DFT-LDA gives a substitutional boron impurity at the phosphorus site (BP) (site 1 of 2) in La5P4S (C2/m) (on 1 of 12 sublattice sites) (remark: doubtful: it includes the strain energy of another functional's geometry) a ΔE_sub of 4.49 eV.
SevenNet-l3i5 (machine-learned potential) gives TlHgInBr5Cl (P1) a θ_D^el of 91.31 K.
r2SCAN+D3(BJ)-ATM predicts that a substitutional ruthenium impurity at the tantalum site (RuTa) in trirutile MgTa2O6 (on 1 of 8 sublattice sites) (remark: doubtful: it includes the strain energy of another functional's geometry) has a ΔE_sub of 7.58 eV.
r2SCAN+rVV10 predicts that OsCl4 (Cmmm) has a maximum site-projected spin moment of 1.193 μ_B.
GGA-PBEsol predicts that the (010) surface of RbSb (P21/c) (14.3 Å film) has a calculated E_g of 0.00 eV. In experiments on bulk RbSb (P212121), the band gap is 0.88 eV.
SevenNet-l3i5 (machine-learned potential) predicts that Ir4Cu (I4/m) has an enthalpy of formation of 0.06 eV per atom.
rev-vdW-DF2 gives CaMg5Sc4 (P4/mmm) a density of electronic states g(E) within roughly 0.4 eV on either side of the Fermi level of 1.025 states/eV per atom.
rev-vdW-DF2 predicts that YHBrI (R3m) has a hole effective mass (harmonic mean over directions) of 0.913 m_0.